SOGGA predicts that Y4RuNi3 (110) (No. 123) (slab thickness = 7.1 Å) has a work function of 3.46 eV.
PBEsol predicts that P_As (next to 4 Ti) in Ba2Ti2Fe2As4O (No. 69) (1 out of 12) has a substitution energy of -0.17 eV.
PBEsol predicts that InGaAl3Sb5 (Cm) (remark: doubtful) has a mean electronic relative permittivity of 14.65 and a long-wavelength refractive index (mean over directions) of 3.828.
N12 predicts that Ga_Pd^0 (site 1 of 5) in Pd12GaSb3 (No. 123) (pure-element reservoirs, 32-atom supercell) (remark: doubtful: it includes the strain energy of another functional's geometry) has a formation energy of -0.25 eV.
GW (G0W0 from r2SCAN) predicts that As_O (site 1 of 4) in La2TaNbO8 (No. 5) (1 out of 16) (remark: doubtful) has a calculated widest gap near the Fermi level of 1.747 eV.
r2SCAN predicts that CoNi4Cu3 (No. 156) (remark: doubtful: it includes the strain energy of another functional's geometry) has a formation energy of 0.05 eV per atom.
PBEsol predicts that MgPdAu6 (110) (No. 69) (slab thickness = 4.7 Å) has a work function of 5.17 eV.
TASK gives cubic perovskite BaNbO3 (Pm-3m) a density of states within about 0.4 eV of the Fermi level of 0.249 states/eV per atom.
PET-OMat-S (machine-learned potential) gives Ta2MoCrN4 (No. 187) an elastic constant C44 of 199.6 GPa, a Poisson's ratio (Hill average) of 0.245, a longitudinal speed of sound in a polycrystal of 6.819 km/s, a transverse speed of sound in a polycrystal of 3.961 km/s and an elastic Debye temperature of 606.7 K.
vdW-DF3-opt2 gives the (100) surface of RbLiBr2 (Immm) (8.5 Å film) an electron affinity of 2.46 eV.
r2SCAN predicts that Ir_Ti in hexagonal ZnTiO3 (x_Ir = 25%) has a net spin moment of the cell of 1 μB and a largest spin moment on one atom of 0.502 μB.
r2SCAN+D3(BJ) predicts that Hf3SSe2Te3 (R3) (remark: doubtful: the gap is so narrow that the bands may be crossed or inverted) has a calculated band gap of 0.06 eV.
PET-MAD-S 1.6 (machine-learned potential) gives a neutral Ta-on-Ti antisite in Ta3Ti2C5 (R-3m) (40-atom cell, from the pure elements) a formation energy of 0.51 eV.
PBEsol gives the (010) surface of MgZnTe2 (Pna21) (13.3 Å film) an ionization potential of 5.56 eV.
r2SCAN+SOC predicts that Pd_Ta^0 in Ta2Pd9Zn (No. 123) (24-atom host supercell) has a density of states within about 0.4 eV of the Fermi level of 0.591 states/eV per atom.
PBEsol predicts that WCo5 (No. 6) (remark: doubtful: it relaxed to a cell whose proportions differ from the given one's by over 8%) has a volume of 11.1 Å³ per atom.